Computed values

formula & space group & system & functional & remark & computed bandgap [eV] & measured \\
\hline
Fe2Co4Si3Ge & Pmm2 & - & TM & - & 0.00 & - \\
C16H11BrO & P21/c, No. 14 & at 1.5 GPa & r2SCAN-L & - & 1.90 & - \\
CB4Cl6O & R3m, No. 160 & - & rMS-RPBEl & - & 4.50 & - \\
KLaFeCl6 & P312, No. 149 & same cell size and shape as KYFeCl6 & r2SCAN & doubtful: the cells may be in different spin or electronic states, so their differences needn't come from the stated change & 0.00 & - \\
RuNiGe2Si2 & R-3m, No. 166 & - & PBEsol+DMFT & - & 0.00 & - \\
HfV2C2 & Immm, No. 71 & same cell size and shape as TiV2C2 & WC & - & 0.00 & - \\
RaPbCl6 & R-3, No. 148 & same cell size and shape as RaSnCl6 & r2SCAN & - & 1.73 & - \\
Ba3Sc4O9 & R-3, No. 148 & - & GW (G0W0@PBEsol) & - & 5.34 & - \\
Ca3Nb2O8 & R-3m & - & HSE06 & - & 5.79 & - \\
FeMnPtPd2Ni3 & Pm, No. 6 & at 4.5 GPa & r2SCAN & - & 0.00 & - \\
S & C2/m & at 4 GPa & QSGW & - & 0.80 & S (Fddd) at ambient pressure: band gap 2.6 eV (300 K) \\
In4SnSb2Se & Aem2 & - & HSE06 & - & 0.00 & - \\
cobalt disilicide & C2/m, No. 12 & - & HSE03 & - & 0.00 & - \\
Ca2MgGeN & P4/mmm, No. 123 & - & PBEsol & - & 0.00 & - \\
BaSrGa2F10 & C2, No. 5 & - & optB88-vdW & - & 5.88 & - \\
Mg2GaN & R-3m, No. 166 & - & HSE06 & - & 0.00 & - \\